Calculated properties

Within SevenNet-0 (machine-learned potential), GaMn<sub>2</sub>Cr [P4/mmm] (remark: doubtful: it relaxed to a cell whose proportions differ from the given one's by over 8%; without LO-TO splitting) is found to have a highest Γ-point phonon frequency of 271 1/cm.